Simulation summary

At the r2SCAN+rVV10 level, a single Si adatom on Ag(100) shows a d(ad–Ag), shortest, most stable site of 2.47 Å, a Δz from the clean surface's topmost atom, at the most stable binding site of 1.28 Å, a Bader charge at the most stable site of 0.27 e and a magnitude of the adatom's Hirshfeld magnetic moment (spin only) at the lowest-energy site of 0.00 Bohr magnetons.